Simulation summary

Q: What does r²SCAN+rVV10 give for Sc2TcCo in Fm-3m?
A: The net spin moment is 0.0 Bohr magnetons per atom.